{"compound": "tetragonal Zr2MnIr3Si4", "space_group": "No. 115", "method": "r2SCAN", "net spin moment [Bohr magnetons per atom]": 0.00}